DD-RSH-CAM predicts that substitutional W on the Be site in wurtzite BeO (P63mc) has a closest tungsten–oxygen distance, charge state +1 of 1.87 Å, an off-center displacement of W (charge state +1) of 0.31 Å, a closest tungsten–oxygen distance, charge state 0 of 1.97 Å, an off-center displacement of W (charge state 0) of 0.39 Å, a closest tungsten–oxygen distance, charge state -1 of 1.96 Å and an off-center displacement of W (charge state -1) of 0.59 Å.